DFT results

formula & space group & case & functional & remark & surface energy [J/m²] \\
\hline
Y$_2$Rh$_2$Au(100) slab & #127 & 10.7 Å film & TM & doubtful: it includes the strain energy of another functional's geometry & 1.8 \\
Ni$_2$AgIn(10$\bar{1}$0) slab & #164 & 5.8 Å film & PET-OMat-S (machine-learned potential) & - & 1.1 \\
Ti$_2$PBi(11$\bar{2}$0) slab & #194 & 9.1 Å film & DFT-PBEsol & - & 1.6 \\
TiNi3Zn2 & P-3m1 & (10-10) surface, 3.5 Å film & MACE-MPA-0 (machine-learned potential) & - & 1.7 \\
NbCo(10$\bar{1}$0) slab & #194 & 12.9 Å film & DFT (LDA) & doubtful: it includes the strain energy of another functional's geometry & 3.0 \\
Sc5Ru4In & P4/mmm & (110) surface, 4.5 Å film & DFT-HSE06 & doubtful: it includes the strain energy of another functional's geometry & 1.9 \\
ordered GeS$_{0.5}$Te$_{0.5}$(100) slab & #11 & 17.3 Å film & DFT-r2SCAN & doubtful: the cells may differ in a second way, such as a distortion that only some of them made, so their differences needn't come from the stated change & 0.0 \\
CoCrAs$_2$(100) slab & #31 & 5.2 Å film & HSEsol & doubtful: it includes the strain energy of another functional's geometry & 1.4 \\
LaZrNi$_2$Ge$_2$(11$\bar{2}$0) slab & #164 & 8.3 Å film & vdW-DF-C09 & doubtful: it includes the strain energy of another functional's geometry & 2.0 \\
HfZr$_3$Nb(010) slab & #2 & 7.0 Å film & r²SCAN+SOC & doubtful: it includes the strain energy of another functional's geometry & 1.7 \\
strontium fluorotitanate (SrTiF$_6$) & #225 & (110) surface, 9.1 Å film & PET-MAD-S 1.6 (machine-learned potential) & - & 0.6 \\
LaIrGeN(100) slab & #129 & 8.1 Å film & DFT-PBEsol & - & 1.4 \\
CuAlSSe(010) slab & #9 & 11.5 Å film & DFT-r2SCAN & - & 0.6 \\
Mn$_2$Bi$_3$(0001) slab & #167 & 8.7 Å film & DFT-r2SCAN & - & 0.8 \\
Nb$_6$Cr$_7$(10$\bar{1}$1) slab & #166 & 4.2 Å film & DFT-PBEsol & - & 3.1 \\
Y$_2$ScAu(010) slab & #44 & 5.1 Å film & PET-OMAD-S (machine-learned potential) & - & 0.8 \\